DFT results

Task: estimate the r2SCAN+D3(BJ) result for a 2D sheet of Br₄MnPb (space group P2/m, #10) (2-layer).
Answer: electron affinity 3.63 eV

Q: What does HSE06 give for K5AuI4 (space group I4/mmm)?
A: The volume is 44.7 Å³ per atom.

Experiment gives S3Sn2 (Pnma) a formation enthalpy of -63 kcal/mol (298 K).
Q: What does r2SCAN+rVV10 give for S₃Sn₂ (space group R-3, #148)?
A: The formation energy is -0.47 eV per atom.

Q: What does PBEsol give for Mo₂Ta₂W₃ (space group C2/m, #12)?
A: The density of states within about 0.4 eV of the Fermi level is 0.455 states/eV per atom, the shear modulus (Hill average) is 119.5 GPa, the Young's modulus (Hill average) is 313.4 GPa and the Poisson's ratio (Hill average) is 0.312.

Task: estimate the HSE06 result for Zn_Pd (next to 11 Ag and 1 Pd) in Ag₁₃Pd₃ (space group Amm2, #38) (1 of 6 replaced).
Answer: density of states within about 0.4 eV of the Fermi level 0.233 states/eV per atom

Task: estimate the LDA result for SnTa₂Te₆ (space group C2/m, #12).
Answer: volume 27.3 Å³ per atom

Q: What does vdW-DF give for Pd_Ni in Ni₃S₃Zr (space group R-3, #148) (1 of 12 replaced) (remark: doubtful: it includes the strain energy of another functional's geometry)?
A: The substitution energy is 0.41 eV.

Q: What does PBEsol+D3 give for the (1 0 0) BaMgO₂ surface (space group P4/nmm, #129) (t_film = 7.8 Å)?
A: The ionization energy is 4.02 eV.

Task: estimate the LDA+SOC result for Pb substituting for V in V (space group Im-3m) (1 in 54) (remark: doubtful).
Answer: substitution energy 0.73 eV

Q: What does r2SCAN+rVV10 give for a neutral Ni-on-Ru antisite in RuPt2NiAl4 (space group I4/mmm) (32-atom cell, from the pure elements)?
A: The formation energy is 0.75 eV.

Task: estimate the HSE06 result for the (10-10) surface of Hf2Mn3Ga (space group P63/mmc) (8.5 Å film).
Answer: calculated band gap 0.00 eV

Task: estimate the PBEsol result for the (10-11) Cu₇Nb₆ surface (space group R-3m, #166) (t_film = 12.6 Å).
Answer: density of states within about 0.2 eV of the Fermi level 0.961 states/eV per atom

Task: estimate the HSEsol result for the (11-20) surface of CsClF6 (space group R-3) (11.8 Å film).
Answer: electron affinity 4.31 eV

Q: What does r2SCAN+rVV10 give for a neutral La vacancy in LaPO4 (space group P21/c) (24-atom cell)?
A: The net spin moment of the cell is 3 μB and the largest spin moment on one atom is 0.420 μB.

Q: What does PBEsol give for In_Mg in MgSn₂ (space group P-62m, #189) (1 of 12 replaced)?
A: The lattice constant a is 5.765 Å, the lattice constant c is 5.160 Å, the mean distance from the doped site to its 12 nearest neighbours is 3.318 Å and the change in volume per atom is 0.462 %.

Task: estimate the optPBE-vdW result for Ni_P in Ag₃PSe₄ (space group Pmn2₁, #31) (1 of 4 replaced).
Answer: calculated gap between filled and empty levels 0.000 eV

Q: What does HSE12s give for the (1 0 0) BrCl₅Cs₂Os surface (space group I4mm, #107) (t_film = 10.9 Å)?
A: The largest spin moment on one atom is 1.482 μB.

Q: What does HSE06 give for a (10-11) film of Y4Rh2Au (about 12 Å thick (on the ordered crystal's own axes), with Lu for the outermost Y)?
A: The calculated band gap is 0.00 eV.

Q: What does HSE06 give for the (1 0 0) CuGe₂PtSr surface (space group I-4m2, #119) (t_film = 10.7 Å) (remark: doubtful)?
A: The density of states within about 0.2 eV of the Fermi level is 0.383 states/eV per atom.

Task: estimate the PET-OMat-S (machine-learned potential) result for P_S (site 1 of 2) in AlGaS₃ (space group R32, #155) (1 of 24 replaced).
Answer: substitution energy 1.70 eV

Q: What does r2SCAN give for the (0 0 1) Ti₈Zn surface (space group I4/mmm, #139) (t_film = 5.9 Å)?
A: The mean distance to the nearest neighbour is 2.728 Å, the distance between the film's outermost nuclei is 3.691 Å and the shortest distance between two atoms is 2.706 Å.

Task: estimate the BLYP result for Bi_Nb in palmierite-type Ba₃Nb₂O₈ (space group R-3m, #166) (1 of 4 replaced) (remark: doubtful: it includes the strain energy of another functional's geometry).
Answer: substitution energy 7.99 eV

Q: What does PBEsol give for Va_Sb (q = 0) (next to 3 Sn) in BaGaSb₃Sn (space group P2₁/m, #11) (relative to the pure elements, supercell of 24 atoms)?
A: The formation energy is 0.99 eV.

Task: estimate the PBEsol result for Ba₃O₈Ru₂ (space group R-3m, #166) (remark: doubtful: the average over energy may be far from the value at the Fermi level itself, and can even change the other way).
Answer: density of states within about 0.4 eV of the Fermi level 0.526 states/eV per atom